DFT results

Ge4Sn2STe5 (space group P3m1)
functional: DFT (PBEsol)
computed direct band gap: 0.344 eV

Ag7Cd (space group Fm-3m)
functional: RPA@r2SCAN
formation energy per atom: -0.02 eV atom⁻¹

In4AlNSb4 (space group R3m)
functional: r2SCAN meta-GGA
formation energy per atom: -0.07 eV atom⁻¹

Ni2PdAl (space group P4/mmm)
functional: r2SCAN meta-GGA
lowest Γ-point phonon frequency excluding acoustic modes (imaginary reported as negative): 156.6 cm⁻¹

BaCa3Au6Cu2 (space group R3m)
functional: r2SCAN+rVV10
mean atomic volume: 20.7 Å³ per atom

C10H8Br2F2Sb2Ni (space group P-1), cell parameters taken from C10H8Br2F2Sb2Pt
functional: r2SCAN+rVV10
largest on-site spin moment: 1.169 μ_B

Sc2O3 (space group Pbca)
functional: DFT (PBEsol)
formation energy per atom: -3.59 eV atom⁻¹
lab value: Sc2O3 (Mn2O3 type, Ia-3): formation enthalpy -1908.6 kJ/mol (298 K)

Li2Au2SeS (space group C2/m), +1% biaxial strain in the (010) plane
functional: r2SCAN meta-GGA
E_strain: 0.603 meV/atom
direction-averaged in-plane stress σip (positive for tension): 0.336 GPa

AlBiS (space group Cmc21)
functional: PET-OMat-S (machine-learned potential)
mean atomic volume: 28.1 Å³ per atom

FePt6Zn (space group P4/mmm)
functional: MACE-MPA-0 (machine-learned potential)
elastic stiffness constant C44: 106.3 GPa
Poisson's ratio (Hill): 0.336
polycrystalline P-wave velocity: 4.327 km s⁻¹
speed of sound (shear waves, polycrystal): 2.150 km s⁻¹
Debye temperature from elastic constants: 290.9 K

Rh3Ga (space group Fm-3m)
functional: DFT (PBEsol)
magnetization M: 0.32 μB per atom

Ta3Nb2CrC6 (space group P3m1)
functional: PET-OMat-S (machine-learned potential)
remark: without LO-TO splitting
highest Γ-point phonon frequency: 648 cm⁻¹